When an In atom (bonded to 5 O; 2.87 Å from the defect) at an O vacancy (charge +2; the missing O was bonded to 3 In and 1 Zn; nearest metals Zn at 2.1 Å, In at 2.5 Å, In at 2.8 Å, In at 2.9 Å and Zn at 3.2 Å) in amorphous In-Ga-Zn oxide (In:Ga:Zn = 5:1:3) is calculated with r²SCAN (remark: not checked against measurements; a learned potential made the glass; includes a lasting rearrangement of the glass; without the cell's charged background, about 0.2 eV higher per unit of positive charge; with the core hole its sign may differ), the In 1s BE shift (initial state only) vs. mean In BE of the defect-free film is -0.06 eV and the initial-state In 1s core-level binding energy shift relative to the same atom in the defect-free structure is 0.06 eV.